Calculated properties

According to GGA-PBEsol, orthorhombic WSnSe<sub>4</sub> [Pmn2<sub>1</sub>, orthorhombic] (under 2 GPa) has a density of electronic states g(E) within roughly 0.4 eV on either side of the Fermi level of 0.417 states/eV per atom.
According to GGA-PBE, tetragonal CrN [I4/mmm, tetragonal] ((001) biaxial strain, ε = +1%) (remark: doubtful) has a density of electronic states g(E) within roughly 0.4 eV on either side of the Fermi level of 0.530 states/eV per atom.
According to GGA-PBEsol, Zn6SeTe5 [P-3m1] has a density of electronic states g(E) within roughly 0.4 eV on either side of the Fermi level of 0.358 states/eV per atom.
At the GGA-PBEsol level, simple cubic Si (remark: doubtful) shows a density of electronic states g(E) within roughly 0.4 eV on either side of the Fermi level of 0.436 states/eV per atom.
At the r²SCAN level, orthorhombic TaZrSi<sub>2</sub>O<sub>8</sub> [Amm2, orthorhombic] (under 1.5 GPa) (remark: doubtful) shows a density of electronic states g(E) within roughly 0.4 eV on either side of the Fermi level of 0.291 states/eV per atom.
At the GGA-PBEsol level, WNb2Mo3Co7 [R3m] (+1.5% biaxial strain in the (11-20) plane, other dimensions held) shows a density of electronic states g(E) within roughly 0.4 eV on either side of the Fermi level of 1.219 states/eV per atom, a spin polarization near the Fermi level of -7.31 %, a largest on-site spin moment of 1.111 μ_B, a strain energy E<sub>s</sub> of 11.22 meV per atom and an average in-plane stress (tensile positive) of 9.123 GPa.
According to revPBE+D3(BJ), hexagonal CuMgSe<sub>2</sub> [P-6m2, hexagonal] (same cell size and shape as CuMgS<sub>2</sub>) has a density of electronic states g(E) within roughly 0.4 eV on either side of the Fermi level of 0.371 states/eV per atom.
At the GGA-PBEsol level, hexagonal TaWTiN<sub>3</sub> [P-62c, hexagonal] shows a density of electronic states g(E) within roughly 0.4 eV on either side of the Fermi level of 0.139 states/eV per atom and a ΔE vs. P-6 order of -13.32 meV per atom.
According to LAK, hexagonal HfMn<sub>2</sub> [P6<sub>3</sub>/mmc, hexagonal] has a density of electronic states g(E) within roughly 0.4 eV on either side of the Fermi level of 1.102 states/eV per atom.
According to r²SCAN, monoclinic IrPtNi<sub>6</sub>Si<sub>8</sub> [Pm, monoclinic] has a density of electronic states g(E) within roughly 0.4 eV on either side of the Fermi level of 0.260 states/eV per atom.
According to SCAN, monoclinic Hf<sub>3</sub>CN<sub>2</sub> [P2<sub>1</sub>/m, monoclinic] ((001) biaxial strain, ε = +2%) has a density of electronic states g(E) within roughly 0.4 eV on either side of the Fermi level of 0.248 states/eV per atom.
According to r2SCAN+D3(BJ), monoclinic HfZrTi<sub>2</sub>Te<sub>8</sub> [P2/m, monoclinic] (remark: doubtful) has a density of electronic states g(E) within roughly 0.4 eV on either side of the Fermi level of 0.311 states/eV per atom.